Simulation summary

Within MS-B86bl, the Ta_W^{0} defect (site 2 of 2) in trigonal Ti2TaW2N5 (P3m1) (40-atom supercell, elemental reference states) (remark: doubtful: it includes the strain energy of another functional's geometry) is found to have a formation enthalpy of -2.27 eV.
The N_i^{0} defect in tetragonal La8SiSb5 (I-4) (28-atom supercell, elemental reference states) was studied in DFT-PBEsol, where its formation enthalpy equals -1.76 eV.
Within PET-OMAD-S (machine-learned potential), the V_Cu^{0} defect in hexagonal TiCu2Al (P63/mmc) (32-atom supercell, elemental reference states) is found to have a formation enthalpy of 1.41 eV.
The V_Pd^{0} defect (site 2 of 3) in tetragonal Ba2Pd4InSn3 (P-4m2) (30-atom supercell, elemental reference states) was studied in MACE-MPA-0 (machine-learned potential), where its formation enthalpy equals 1.18 eV.
Within DFT-r2SCAN, the Mg_Sn^{0} defect in hexagonal Mg3Ir2RhSn3 (P-62m) (27-atom supercell, elemental reference states) (remark: doubtful) is found to have a formation enthalpy of 0.22 eV.
The Te_Cd^{0} defect (site 2 of 3) in triclinic PbCdSeTe (P1) (36-atom supercell, elemental reference states) was studied in rVV10, where its formation enthalpy equals 1.36 eV.
The V_Si^{0} defect (next to 2 C) in monoclinic GeSiC (Cm) (36-atom supercell, elemental reference states) was studied in BEEF-vdW (remark: doubtful: it includes the strain energy of another functional's geometry), where its formation enthalpy equals 1.92 eV.
Within OFR2, a neutral Ti interstitial in ZnTiNb2O8 (P2) (24-atom cell, from the pure elements) (remark: doubtful: it includes the strain energy of another functional's geometry) is found to have a formation enthalpy of -0.66 eV.
Within r²SCAN+D4, a neutral He interstitial in Ba5Ag3 (Fmmm) (32-atom cell, Ba-rich) is found to have a formation enthalpy of 0.68 eV.
The Pd_La^{0} defect in tetragonal La2IrPd3Ga4 (P-4m2) (30-atom supercell, elemental reference states) was studied in r²SCAN+SOC (remark: doubtful: it includes the strain energy of another functional's geometry), where its formation enthalpy equals 3.03 eV.
Within DFT-PBEsol, a neutral O vacancy (next to 3 Co) in Co3Ni2O8 (C2/m) (26-atom cell, from the pure elements) (remark: doubtful) is found to have a formation enthalpy of 2.14 eV.
Within DFT-HSE06, the V_P^{0} defect (next to 2 Ga and 2 In) in monoclinic InGa2P2Sb (Cm) (36-atom supercell, elemental reference states) (remark: doubtful: it includes the strain energy of another functional's geometry) is found to have a formation enthalpy of 3.19 eV.
Within DFT-r2SCAN, a neutral Gd vacancy (20-fold site) in GdCo4B (P6/mmm) (36-atom cell, from the pure elements) is found to have a formation enthalpy of 2.66 eV.
Within SOGGA11, the Sn_Zr^{0} defect (8-fold site) in hexagonal Zr5Sn3C (P63/mcm) (36-atom supercell, elemental reference states) (remark: doubtful: it includes the strain energy of another functional's geometry) is found to have a formation enthalpy of 1.39 eV.
The Ta_Mo^{0} defect in trigonal Ta2MoSe4Te2 (P3m1) (36-atom supercell, elemental reference states) was studied in DFT-HSE06 (remark: doubtful: it includes the strain energy of another functional's geometry), where its formation enthalpy equals -0.26 eV.
Within vdW-DF2, the H_i^{0} defect in rhombohedral Ca2Pd3Au (R-3m) (24-atom supercell, elemental reference states) (remark: doubtful: it includes the strain energy of another functional's geometry) is found to have a formation enthalpy of 0.59 eV.
A neutral O interstitial in Sc2FePt (Fm-3m) (32-atom cell, from the pure elements) was studied in DFT-PBEsol (remark: doubtful), where its formation enthalpy equals -3.51 eV.
The H_i^{0} defect in rhombohedral Au3InSnBi (R3) (24-atom supercell, elemental reference states) was studied in DFT-HSE06 (remark: doubtful: it includes the strain energy of another functional's geometry), where its formation enthalpy equals 0.85 eV.
A neutral H interstitial in Nb2CN (P3m1) (32-atom cell, from the pure elements) was studied in r²SCAN+SOC, where its formation enthalpy equals 1.65 eV.
The Ti_Mo^{0} defect (8-fold site) in tetragonal TiTaMo2 (P4mm) (32-atom supercell, elemental reference states) was studied in DFT-PBEsol, where its formation enthalpy equals 0.16 eV.
The H_i^{0} defect in tetragonal CsCd4P3 (P4/mmm) (32-atom supercell, elemental reference states) was studied in DFT-r2SCAN, where its formation enthalpy equals 0.80 eV.
A neutral Sb vacancy (5-fold site) in Ba2Pd4AuSb3 (P-4m2) (30-atom cell, from the pure elements) was studied in PET-MAD-S 1.6 (machine-learned potential), where its formation enthalpy equals 2.67 eV.
The Si_i^{0} defect in tetragonal CaIrPtSi2 (P4/nmm) (30-atom supercell, elemental reference states) was studied in r²SCAN+D3(BJ)+SOC (remark: doubtful: it includes the strain energy of another functional's geometry), where its formation enthalpy equals 2.64 eV.
The V_Zn^{0} defect (site 5 of 5) in tetragonal Y2NiZn7 (P-4m2) (30-atom supercell, elemental reference states) was studied in TM (remark: doubtful: it includes the strain energy of another functional's geometry), where its formation enthalpy equals 1.01 eV.
Within vdW-DF3-opt1, a neutral S vacancy (site 3 of 4) in Mg2Pb5S7 (C2/m) (42-atom cell, from the pure elements) (remark: doubtful: it includes the strain energy of another functional's geometry) is found to have a formation enthalpy of 2.23 eV.
A neutral P-on-Si antisite in Nb5Si2P (Fmmm) (32-atom cell, from the pure elements) was studied in MACE-MPA-0 (machine-learned potential), where its formation enthalpy equals -0.43 eV.
Within DFT-r2SCAN, the V_Ge^{0} defect in hexagonal Nb4B2SnGe (P-6m2) (32-atom supercell, elemental reference states) is found to have a formation enthalpy of 2.39 eV.
The Si_Ru^{0} defect in tetragonal CaRuIrSi2 (I-4m2) (25-atom supercell, elemental reference states) was studied in DFT (LDA) (remark: doubtful: it includes the strain energy of another functional's geometry), where its formation enthalpy equals 1.73 eV.
Within DFT-r2SCAN, the O_i^{0} defect in monoclinic NaZr2TiF11 (C2/m) (30-atom supercell, elemental reference states) is found to have a formation enthalpy of -5.01 eV.
The He_i^{0} defect in monoclinic LaY5As6 (C2/m) (36-atom supercell, elemental reference states) was studied in PET-MAD-S 1.6 (machine-learned potential), where its formation enthalpy equals 1.53 eV.
The V_Br^{0} defect in tetragonal Cs2BrClF2 (I4mm) (30-atom supercell, elemental reference states) was studied in DFT-PBEsol, where its formation enthalpy equals 1.43 eV.
The Ti_Rh^{0} defect in tetragonal TiRhCo2 (P4/mmm) (32-atom supercell, elemental reference states) was studied in DFT-r2SCAN (remark: doubtful: the cells may be in different spin or electronic states, so their differences needn't come from the stated change), where its formation enthalpy equals 0.49 eV.